First-principles data

bond scission of adsorbed COOH that gives COH* and O* on rhodium (111) by optB88-vdW//rev-vdW-DF2 (remark: not checked against measurements) -> reaction energy at infinite separation of the adsorbed species -0.04 eV
reaction cyclo[CCHCHCHCHCH]* → CHCHCHCHCHC* on Si-terminated tetragonal MoSi2(112) by rev-vdW-DF2 (remark: not checked against measurements) -> reaction energy at infinite separation of the adsorbed species 0.72 eV
the reaction cyclo[C(C(C)(CH3))CHCHC(CH)CHCH]* → cyclo[C(C(C)(CH3))CHCHC(C)CHCH]* + H* on Ru(10-11) by optB88-vdW//rev-vdW-DF2 (remark: not checked against measurements) -> reaction energy at infinite separation of the adsorbed species -0.09 eV
the reaction CHCHCHCHC(CH)O* + O* → CHCHCHCHC(C)O* + OH* on Ir(211) by rev-vdW-DF2 (remark: not checked against measurements) -> reaction energy at infinite separation of the adsorbed species 0.16 eV
AlH2I(a) → AlHI(a) + H(a) on RhAl(110)-Al/Rh by rev-vdW-DF2 (remark: this method puts whole depositions too far uphill; a bond is so stretched that an adsorbate may be little more than its pieces) -> reaction energy at infinite separation of the adsorbed species -0.18 eV
amorphous SiO2 with 4.1 OH per 100 Å² of surface, reaction O-H* + Ru(dmbd)(CO)3 → O-Ru(CO)3(dmbd·H)* (Ru(dmbd)(CO)3 = tricarbonyl(2,3-dimethylbutadiene)ruthenium) at a full inhibitor layer of trimethoxy(propyl)silane (bound by Si(nPr)(OMe)3 + H* → SiC5H13O2* + CH4O; 2.8 per nm²), less one molecule per cell,, supercell area of 1.45 nm² by r2SCAN+rVV10 (remark: not checked against measurements; one patch of a glass that a learned potential made; the slab has a lower form) -> ΔE, separated reactants → adsorbed products 0.22 eV
reaction Me-amd* + HI* → HMe-amd* + I* on Ni(111), HMe-amd: N,N'-dimethylacetamidine, Me-amd: N,N'-dimethylacetamidinate by rev-vdW-DF2 (remark: not checked against measurements) -> reaction energy at infinite separation of the adsorbed species -1.71 eV
bare Mo(110), reaction BuNH2 → C4H10N* + H* (by C-H scission; BuNH2 = butylamine), 1.12 nm² cell by r2SCAN+rVV10 (remark: not checked against measurements) -> ΔE, separated reactants → adsorbed products -2.13 eV